Simulation summary

- a-SiBCN containing 8 at.% H (Si28B24N54C8H10 cell), reaction B-C + H2O → B-OH + H-C of one molecule with one B-C bond, at one 1.6 Å bond picked as typical, with the attacked B bonded to 2 N and 1 C, and the leaving C to 4 B at angles of 108°, 118° and 119° to the bond, with the molecule beside it, before it reacts: r²SCAN+rVV10 (remark: the glass is a bond-switching model) r(B_attacked–C_leaving) 1.60 angstrom, distance between the attacked B and the O of the molecule 3.32 angstrom, O(molecule)–H(transferred) distance 0.97 angstrom, distance between the leaving-group carbon and the transferring hydrogen 3.11 angstrom